## (110)-oriented Ge2STe surface (P2_1/m, no. 11), 13.1 Å thick film
LDA results
ionization potential (IP): 5.05 eV

## V3Pt4Ni (Pmmm, no. 47), neutral vanadium-on-Ni antisite, 32-atom simulation cell
r2SCAN results
mean outward NN displacement Δr around the defect: 0.003 Å
largest displacement of a host atom: 0.046 Å

## WMoGeSi3 (P4/mmm), neutral Si vacancy (next to 4 Ge, 1 Mo, 1 Si and 4 W), 48-atom cell
HSE06 results
electronic DOS in a window of about ±0.4 eV centered on the Fermi energy: 0.215 states/eV per atom

## (101)-oriented LaGa6 surface (P4/nbm, no. 125), 9.4 Å thick film
PBEsol results
E_vac − EF: 4.23 eV

## Sr4MnRe3Si4 (I-42m, no. 121)
PBEsol results
remark: not the ground state
formation enthalpy: -0.24 eV atom⁻¹

## wolframite-type NiMoO4 (P2/c, no. 13), Si_O (next to 2 Mo and 1 Ni), substitution level 1/32
PBEsol results
remark: not the ground state
net spin magnetization integrated over the cell: 10 Bohr magnetons
max. atomic spin moment ms: 1.364 Bohr magnetons

## B4PAsSb2 (Pmm2, no. 25), Te_As, substitution level 1/8
rev-vdW-DF2 results
remark: doubtful: it includes the strain energy of another functional's geometry
ΔE_sub: 1.63 eV

## Zr2Sb (I4/mmm), (100) surface, 8.2 Å film
PBEsol results
surface energy σ: 1.66 J/m2

## LaIr2B2C (I4/mmm), (100) surface, 9.6 Å film
v2-sregTM results
E_vac − EF: 4.13 eV

## Ga8P3As3Sb2 (Amm2, no. 38), Er_Ga (next to 4 P), substitution level 1/16
PBEsol results
remark: doubtful
net spin magnetization integrated over the cell: 2.658 Bohr magnetons
max. atomic spin moment ms: 2.598 Bohr magnetons

## MgCdTe2 (R3m), (11-20) surface, 4.6 Å film
r2SCAN results
ionization potential (IP): 5.89 eV

## Nb2C (P-3m1, no. 164), Mg_Nb, substitution level 1/18
PET-MAD-S 1.6 (machine-learned potential) results
ΔE_sub: 1.44 eV

## Ni2AuZn (Pmmn, no. 59)
r2SCAN results
electronic DOS in a window of about ±0.2 eV centered on the Fermi energy: 0.831 states/eV per atom

## Ba3SiS4O (R3m)
DD-r2SCANH results
strong-absorption edge at α = 10 × 10⁴ cm⁻¹: 5.133 eV
reflectivity at 589 nm: 11.47 %
real refractive index (589 nm): 2.025
Im(ñ) at 589 nm: 0.000
real refractive index (193 nm): 2.556
Im(ñ) at 193 nm: 0.678

## A-type Y2O3 (P-3m1, no. 164), Cd_Y, substitution level 1/18
r2SCAN results
theoretical max. energy gap near EF: 4.360 eV
theoretical energy separation between the highest filled and lowest empty states: 0.000 eV
measured: undoped Y2O3 (Ia-3): band gap = 5.6 eV (approximate value)

## 4H-Ge (P6_3/mmc, no. 194), W_Ge (site 2 of 2), substitution level 1/32
r2SCAN+rVV10 results
net spin magnetization integrated over the cell: 2 Bohr magnetons
max. atomic spin moment ms: 1.284 Bohr magnetons